{"compound": "Mo₂TcSi", "space_group": "P4₂/mmc", "method": "r2SCAN+rVV10", "calculated band gap [eV]": 0.0}
{"compound": "Al₂Te₃", "space_group": "I-42d", "method": "r2SCAN", "calculated band gap [eV]": 2.7, "experimental value": "Al2Te3 (hexagonal, P63mc): band gap = 2.3 eV"}